Mn-Zn-Ga compound MnZnGa in P6$_{3}$/mmc, no. 194; DFT-r2SCAN; E$_{form}$: -0.1 eV atom⁻¹